Task: estimate the OFR2 result for the (100) facet of LaPtInGa2 [#129] (8.8 Å slab).
Answer: work function 4.0 eV

Q: What does hybrid DFT (HSE06) give for the (010) facet of Ca3Mg2In3 [#71] (7.4 Å slab) (remark: doubtful: it includes the strain energy of another functional's geometry)?
A: The surface energy σ is 0.6 J m-2.

Q: What does DFT-PBEsol give for a Ru-on-Si substitution (site 3 of 3) in Fe11Si5 [#221] (1 out of 10)?
A: The a-axis lattice constant is 5.532 Å, the ⟨dNN⟩ (dopant site, 8-fold coordination) is 2.439 Å and the change in cell volume per atom is 1.643 %.

Task: estimate the DFT-PBEsol result for the (10-10) facet of WCo4Al [#164] (4.0 Å slab).
Answer: surface energy σ 2.7 J m-2

Q: What does DFT (r2SCAN) give for a Cr-on-Cu substitution in stannite-type CZGS (1 out of 10)?
A: The total spin magnetic moment of the cell is 5 Bohr magnetons and the largest atomic spin magnetic moment is 3.765 Bohr magnetons.

Q: What does DFT-PBEsol give for the (110) surface of Mg3BN3 [P4/mmm] (6.5 Å film)?
A: The calculated direct gap Eg,dir is 1.076 eV.

Q: What does r2SCAN+rVV10 give for a Se-on-Te substitution in Cd3HgTe4 [#121] (1 out of 16) (remark: doubtful: it includes the strain energy of another functional's geometry)?
A: The substitution energy is -0.3 eV.

Q: What does r2SCAN+SOC give for the (001) surface of Nb2Sn [I4/mmm] (4.5 Å film)?
A: The work function is 3.4 eV.

Q: What does BLYP give for the neutral H interstitial in Ca4Sb2S [#122] (28-site supercell, all Δμ = 0 relative to the elemental phases) (remark: doubtful: it includes the strain energy of another functional's geometry)?
A: The defect formation energy is 0.5 eV.

Q: What does DFT (r2SCAN) give for Ge6TeSe5 [#8]?
A: The minimum nearest-neighbour distance is 2.601 Å.

Task: estimate the DFT-PBEsol result for Hf substituting for Ta in TaMnPt2 [I4/mmm] (1 in 9).
Answer: electronic DOS in a window of about ±0.4 eV centered on the Fermi energy 0.622 states/eV per atom, spin polarization around the Fermi energy -20.93 %, total spin magnetic moment of the cell 24.86 Bohr magnetons and largest atomic spin magnetic moment 2.978 Bohr magnetons

Q: What does r2SCAN+SOC give for Sn substituting for Si in B20 NiSi [P213] (1 in 16)?
A: The electronic DOS in a window of about ±0.4 eV centered on the Fermi energy is 0.340 states/eV per atom.

Q: What does vdW-DF3-opt1 give for the (10-10) facet of Hf6CuTe2 [#189] (19.5 Å slab) (remark: doubtful: it includes the strain energy of another functional's geometry)?
A: The surface energy σ is 1.5 J m-2.

Task: estimate the DFT (LDA) result for an In-on-Ge substitution in eulytite-type BGO (1 out of 6).
Answer: total spin magnetic moment of the cell 0.982 Bohr magnetons and largest atomic spin magnetic moment 0.053 Bohr magnetons

Q: What does BLYP give for a neutral vacancy on the Sr sublattice in SrAu2AgZn2 [#164] (calculated in a cell of 36 atoms) (remark: doubtful)?
A: The electronic DOS in a window of about ±0.4 eV centered on the Fermi energy is 0.370 states/eV per atom.

Task: estimate the hybrid DFT (HSE06) result for a neutral vacancy on the Fe sublattice (site 2 of 2) in HfFe6Ga6 [#71] (calculated in a cell of 26 atoms).
Answer: electronic DOS in a window of about ±0.4 eV centered on the Fermi energy 0.323 states/eV per atom, spin polarization around the Fermi energy -21.11 %, total spin magnetic moment of the cell 28.88 Bohr magnetons and largest atomic spin magnetic moment 3.022 Bohr magnetons